Compound & Space group & Case & Theory & Remark & Result \\
\hline
β-Si3N4 & P63/m & Ir on Si's site, net spin 1 μB at charge 0 and 2 μB at charge -1 & DD-r²SCAN & the spin is unsure & configuration coordinate displacement ΔQ for the 0/-1 transition 1.63 amu^½ Å; peak atomic displacement for the 0/-1 charge-state pair 0.14 Å \\
4H-SiC & - & pair made of a missing C atom and a substitutional Mg impurity at the Si site, C_h–Si_k site pair, total magnetization 0 μ_B (q = 0) and 1 μ_B (q = -1) & r2SCAN & - & configuration coordinate displacement ΔQ for the 0/-1 transition 1.32 amu^½ Å; peak atomic displacement for the 0/-1 charge-state pair 0.13 Å \\
monoclinic HfO2 & P21/c & interstitial F next to interstitial H, net spin 0 μB at charge 0 and 1 μB at charge -1 & HISS & one charge is never the lowest (negative U) & configuration coordinate displacement ΔQ for the 0/-1 transition 2.51 amu^½ Å; peak atomic displacement for the 0/-1 charge-state pair 0.20 Å \\
alpha-quartz SiO2 & P3221 & Br on O's site, net spin 1 μB at charge 0 and 0 μB at charge -1 & HSE06 & - & configuration coordinate displacement ΔQ for the 0/-1 transition 6.98 amu^½ Å; peak atomic displacement for the 0/-1 charge-state pair 0.53 Å \\
GaN & - & substitutional Ge impurity at the N site, spin-polarized, total moment 0 μB at charge state +5 and 1 μB at charge state +4, not the lowest-energy structure but a metastable one at charge state +4 & DD-r²SCAN & it has rearranged away from the named sites; the same atoms are lower as another defect; one charge is never the lowest (negative U); an unsure charge correction & configuration coordinate displacement ΔQ for the +5/+4 transition 5.17 amu^½ Å; peak atomic displacement for the +5/+4 charge-state pair 0.41 Å \\
InGaZnO4 & P2/m, no. 10 & substitutional S impurity at the O site, cation-ordered cell, O site with 3 In + 1 Zn neighbours and average bond length 2.12 Å, M = 0 μB at charge +4, M = 1 μB at charge +3 & r2SCAN & it has rearranged away from the named sites; one charge is never the lowest (negative U); an unsure charge correction & configuration coordinate displacement ΔQ for the +4/+3 transition 7.75 amu^½ Å; peak atomic displacement for the +4/+3 charge-state pair 0.67 Å \\